## free-standing (101) slab of tetragonal (P42/nmc) HfO2 with 6 cation layers, indexed on a 3.6 × 3.6 × 5.2 Å cell, bare, doped with 1 Zr for Hf per 45 Å² cell, dopants in the outermost cation layer
r2SCAN+rVV10 results
remark: this method missed its lab check; the doped film is only metastable; the doped film is only metastable with the dopants in the middle
segregation energy from the film's middle (negative if favorable): -0.134 eV per Zr